At the r2SCAN meta-GGA level, an In atom (neighbours O at 2.10, 2.11, 2.11, 2.14 and 2.28 Å; nearest metal Zn at 3.11 Å; 4.27 Å from the defect) at interstitial H (charge 0; as H on metal; nearest metals Zn at 1.7 Å, In at 2.0 Å, Zn at 3.1 Å, In at 3.2 Å and Ga at 3.3 Å) in In-Ga-Zn oxide (amorphous, 2:1:2 metal atomic ratio) (remark: a learned potential made the glass; the structure isn't a minimum in HSE06; this form is never the stable one in HSE06) shows a l = 0 component of the spin population in the atom's PAW augmentation sphere of -0.003 electrons, a p spin population ρ_p inside the atom's PAW sphere of -0.002 electrons and a n_d↑ − n_d↓ in the atom's PAW sphere of 0.002 electrons.
According to HSE06 on r²SCAN geometries, an In atom (with a share of the trapped electrons; neighbours O at 2.10, 2.10, 2.11 and 2.11 Å; nearest metal Zn at 2.95 Å; 2.48 Å from the defect) at an O vacancy (charge 0; the missing O was bonded to 2 In and 2 Zn; nearest metals In at 1.7 Å, Zn at 2.3 Å, In at 2.5 Å, Zn at 2.6 Å and Zn at 3.1 Å) in amorphous In-Zn oxide (In:Zn = 1:3) (remark: such values missed their lab check, which had only other elements; a learned potential made the glass; it may ionize in a larger cell; includes a lasting rearrangement of the glass) has a C_Q(¹¹⁵In) of 161 MHz and an electric-field-gradient (EFG) asymmetry η of 0.85.